Calculated properties

r2SCAN+rVV10 predicts that the (150) surface plane of CdCsSe3Tm [Cmcm] has a surface energy of 0.4 J m⁻².
r2SCAN predicts that the (101) surface plane of Be7Mg8SnTe16 [I-4] (remark: may be polar) has a surface energy of 0.4 J m⁻².